## α-cristobalite SiO₂(101) with a single-silanol density of 4.9 nm⁻², band of the antisymmetric W-F stretch of F bonded to W (the lower in wavenumber of 2 such; one mode per cell) at the reacting site after the step O-SiMe3* + WF6 → O-WF5* + SiMe3F (earlier: SiMe3(NMe2) binds at O-H and loses NMe2 as HNMe2), cell area 1.6 nm²
rev-vdW-DF2 results
remark: not checked against measurements; the product may have lower forms
out-of-plane IR intensity per cell: 2.3 km/mol